DFT results

Q: What does DFT-r2SCAN give for an O atom (bonded to 2 Ga and 1 Zn; 3.13 Å from the defect) at an O vacancy (charge 0; the missing O was bonded to 2 Ga and 1 Zn; nearest metals Ga at 1.5 Å, Ga at 1.7 Å, Ga at 3.5 Å, Ga at 3.6 Å and Zn at 3.6 Å) in amorphous Ga-Zn-O with Ga:Zn = 1:1 (remark: such values missed their lab check; a learned potential made the glass; includes a lasting rearrangement of the glass)?
A: The quadrupole coupling C_Q of ¹⁷O is 5.24 MHz and the field-gradient asymmetry η is 0.46.

Q: What does HSE06 on r2SCAN geometries give for an O atom (bonded to 1 In, 1 Ga and 2 Zn; 2.84 Å from the defect) at an O vacancy holding one H (charge +1; as H on metal; the missing O was bonded to 3 In and 1 Zn; nearest metals In at 2.0 Å, Zn at 2.0 Å, In at 2.3 Å, In at 2.4 Å and Ga at 3.2 Å) in amorphous In-Ga-Zn-O (In:Ga:Zn = 2:1:1) (remark: such values missed their lab check; a learned potential made the glass)?
A: The quadrupole coupling C_Q of ¹⁷O is 4.22 MHz.

Q: What does HSE06 on r2SCAN geometries give for an O atom (bonded to 3 Ga; 3.17 Å from the defect) at an O vacancy (charge 0; the missing O was bonded to 3 Ga; nearest metals Ga at 1.4 Å, Ga at 1.7 Å, Ga at 2.5 Å, Ga at 3.3 Å and Ga at 3.4 Å) in Ga2O3 in the amorphous phase (remark: such values missed their lab check; a learned potential made the glass)?
A: The quadrupole coupling C_Q of ¹⁷O is 5.76 MHz.

Q: What does LAK on r2SCAN geometries give for an O atom (bonded to 2 In and 1 Zn; 3.80 Å from the defect) at an O vacancy holding two H (charge +2; as one H on metal and a hydroxyl; the missing O was bonded to 4 In; nearest metals In at 2.1 Å, In at 2.3 Å, In at 2.5 Å, In at 2.6 Å and Ga at 3.3 Å) in amorphous In-Ga-Zn-O (In:Ga:Zn = 4:1:1) (remark: such values missed their lab check; a learned potential made the glass)?
A: The quadrupole coupling C_Q of ¹⁷O is 3.62 MHz.

Q: What does HSE06 on r2SCAN geometries give for an O atom (bonded to 3 In and 1 Zn; 3.69 Å from the defect) at interstitial H (charge -1; as H on metal; nearest metals In at 1.8 Å, In at 2.1 Å, In at 2.4 Å, Zn at 3.0 Å and Zn at 3.1 Å) in amorphous In-Zn oxide (In:Zn = 2:1) (remark: such values missed their lab check; a learned potential made the glass; usually not the lowest form at this charge)?
A: The quadrupole coupling C_Q of ¹⁷O is 4.30 MHz.

Q: What does LAK on r2SCAN geometries give for an O atom (bonded to 1 In and 3 Zn; 3.39 Å from the defect) at an O vacancy holding one H (charge -1; as H on metal; the missing O was bonded to 1 In and 3 Zn; nearest metals Zn at 1.9 Å, Zn at 2.0 Å, Zn at 2.1 Å, In at 2.2 Å and Zn at 3.1 Å) in amorphous In-Zn-O with In:Zn = 1:3 (remark: such values missed their lab check; a learned potential made the glass; it may ionize in a larger cell; metals trap two of the electrons, and in HSE06 such forms are almost never as stable as charge +1; the sign means little, as η is near 1)?
A: The quadrupole coupling C_Q of ¹⁷O is -2.03 MHz.

Task: estimate the LAK on r2SCAN geometries result for an O atom (bonded to 2 Ga and 1 Zn; 2.50 Å from the defect) at interstitial H (charge -1; as a hydroxyl; nearest metals Zn at 2.5 Å, Zn at 2.6 Å, In at 2.8 Å, Ga at 2.9 Å and Zn at 3.1 Å) in a-InGaZnO4 (low density, 5.24 g/cc) (remark: such values missed their lab check; a learned potential made the glass; the structure isn't a minimum in HSE06; metals trap two of the electrons, and in HSE06 such forms are almost never as stable as charge +1).
Answer: quadrupole coupling C_Q of ¹⁷O 4.81 MHz

Q: What does r2SCAN with semicore states give for an O atom (bonded to 4 Zn at 1.92 to 2.10 Å) in amorphous Ga-Zn-O with Ga:Zn = 1:2 (defect-free, melt-quenched sample 6) (remark: such values missed their lab check; a learned potential made the glass)?
A: The quadrupole coupling C_Q of ¹⁷O is 3.72 MHz.

Q: What does LAK on r2SCAN geometries give for an O atom (bonded to 1 In, 2 Ga and 1 Zn at 1.98 to 2.14 Å) in amorphous In-Ga-Zn-O (In:Ga:Zn = 1:3:2) (defect-free, melt-quenched sample 6) (remark: such values missed their lab check; a learned potential made the glass)?
A: The quadrupole coupling C_Q of ¹⁷O is -1.08 MHz.

Task: estimate the DFT-r2SCAN result for an O atom (bonded to 2 Ga and 2 Zn; 3.03 Å from the defect) at an O vacancy holding two H (charge 0; as two H on metals; the missing O was bonded to 2 In and 2 Ga; nearest metals Ga at 2.2 Å, In at 2.3 Å, In at 2.4 Å, Ga at 2.5 Å and In at 3.4 Å) in amorphous In-Ga-Zn oxide (In:Ga:Zn = 2:3:1) (remark: such values missed their lab check; a learned potential made the glass).
Answer: quadrupole coupling C_Q of ¹⁷O 3.56 MHz and field-gradient asymmetry η 0.82

Q: What does HSE06 on r2SCAN geometries give for an O atom (bonded to 2 In and 1 Ga; 1.89 Å from the defect) at interstitial H (charge +1; as a hydroxyl; nearest metals Ga at 2.5 Å, In at 2.5 Å, Ga at 2.7 Å, In at 2.7 Å and Ga at 3.0 Å) in amorphous In-Ga oxide (In:Ga = 3:1) (remark: such values missed their lab check; a learned potential made the glass; includes a lasting rearrangement of the glass)?
A: The quadrupole coupling C_Q of ¹⁷O is 4.61 MHz.

Q: What does LAK on r2SCAN geometries give for an O atom (bonded to 4 In; 2.31 Å from the defect) at interstitial H (charge +1; as a hydroxyl; nearest metals In at 2.4 Å, In at 2.4 Å, In at 2.5 Å, In at 2.7 Å and In at 3.5 Å) in In2O3 in the amorphous phase (remark: such values missed their lab check; a learned potential made the glass; the structure isn't a minimum in HSE06; the sign means little, as η is near 1)?
A: The quadrupole coupling C_Q of ¹⁷O is -1.61 MHz.